According to HSE06@PBE, ordered ZnS0.5Te0.5 in P3m1, #156 has a calculated smallest direct gap of 1.012 eV.